SrLa4Ag5 [P4/mmm], (110) surface, 10.7 Å film | AM05 | near-Fermi-level density of states (DOS, window half-width ≈ 0.2 eV): 1.131 states/eV per atom
VPd₃ (0001) surface [P6₃/mmc], 4.4 Å thick film | MVS | near-Fermi-level density of states (DOS, window half-width ≈ 0.2 eV): 0.970 states/eV per atom | spin polarization near the Fermi level: 65.68 % | maximum site-projected spin moment: 1.968 μB
α-hafnium | DFT (PBEsol) | near-Fermi-level density of states (DOS, window half-width ≈ 0.2 eV): 0.821 states/eV per atom
TaCo₅ (100) surface [Cmmm], 3.6 Å thick film | DFT (r2SCAN) | near-Fermi-level density of states (DOS, window half-width ≈ 0.2 eV): 0.867 states/eV per atom | maximum site-projected spin moment: 1.890 μB